When PtIr3Ti4Ge4 in P-43m is calculated with PBEsol, the calculated electronic band gap is 0.00 eV.